Simulation summary

Within r2SCAN+rVV10, BaSrNH in R-3m is found to have a volume per atom of 21.1 Å³/atom.
Within HSE06, trigonal Al2TeO6 in #162 is found to have a volume per atom of 9.2 Å³/atom.
Within r²SCAN, ScAu2 in I4/mmm is found to have a volume per atom of 18.3 Å³/atom.
Within PBEsol, tetragonal CaZn2Al2 in #139 is found to have a volume per atom of 18.7 Å³/atom.
Within r²SCAN, Na2Pd2O3 in Imm2 is found to have a volume per atom of 14.7 Å³/atom.
orthorhombic K2NbVO6 in #44 was studied in r²SCAN, where its volume per atom equals 12.8 Å³/atom.
Within r2SCAN+D4, trigonal Bi3AsTe3Se3 in #156 is found to have a volume per atom of 31.1 Å³/atom.
trigonal BaZr2S3 in #164 was studied in r2SCAN+rVV10, where its volume per atom equals 21.3 Å³/atom.